[r2SCAN] BN (Amm2): net magnetic moment = 0.00 μB/atom
[r2SCAN, from the optical spectrum] CaLaO2 (I4_1/amd): plasma energy of the free electrons = 4.84 eV
[phonons at Γ and the response to a field (r2SCAN)] Ag2CdGeTe4 (I-4), temperature: 900, bands: hse06, carriers: holes, doping: 19: static permittivity, as AMSET was given it = 14.2, polar phonon's effective energy = 16 meV
[r2SCAN] Ti2InN (P4/nmm), (001) facet: work function = 4.14 eV
[HSE06] LiCu2VSe4 (P-42m), temperature: 300: lattice thermal conductivity in its best direction at 300 K by the Boltzmann equation in HSE06 = 5.80 W/(m K), mean lattice thermal conductivity with one isotope of each element at 300 K by the Boltzmann equation in HSE06 = 4.98 W/(m K), share of the heat-carrying phonons' scattering that is by four-phonon collisions at 300 K by the Boltzmann equation in HSE06 = 20.2 %, free path beyond which half of the heat is carried at 300 K by the Boltzmann equation in HSE06 = 82.5 nm, lattice thermal conductivity along a at 300 K by the Boltzmann equation in HSE06 = 5.80 W/(m K), lattice thermal conductivity along b at 300 K by the Boltzmann equation in HSE06 = 5.80 W/(m K)
[r2SCAN] Co6Ni9Ga (R-3m): density = 9.19 g/cm³, energy above competing phases = 77 meV/atom, cohesive energy = 4.58 eV/atom, states at Fermi level = 1.09 per eV per atom
[PBEsol] BaHgS2 (C2/m): bulk modulus = 20 GPa
[r2SCAN] LiAlSiS4 (I-4): shear modulus = 20 GPa, Young's modulus = 51 GPa